Within SCAN, monoclinic NaLi3V4O12 [No. 5] (remark: doubtful: it includes the strain energy of another functional's geometry) is found to have an excess enthalpy over a mechanical mixture of C2/c NaVO3 and C2/c LiVO3 of -6.847 meV/atom.